| crystal | space group | system | theory | result |
|---|---|---|---|---|
| SnGeO4 | Cmmm, orthorhombic | -2% biaxial strain in the (001) plane | LDA | energy relative to the unstrained cell 9.712 meV/atom; mean in-plane stress, positive in tension -7.769 GPa |
| CdS (cadmium sulphide) | P6_3mc, hexagonal | +1.5% uniaxial strain along [0001] | Stillinger-Weber (force field) | energy relative to the unstrained cell 1.917 meV/atom; uniaxial stress, positive in tension 1.652 GPa |
| Sc2PtCdZn2 | Amm2 | +3.6% shear strain between [100] and [010] | PET-OMAD-S (machine-learned potential) | energy relative to the unstrained cell 3.407 meV/atom; shear stress 1.790 GPa |
| pyrite-type RuS2 | Pa-3 | -4.5% uniaxial strain along [111] | PET-OMAD-S (machine-learned potential) | energy relative to the unstrained cell 22.68 meV/atom; uniaxial stress, positive in tension -11.06 GPa |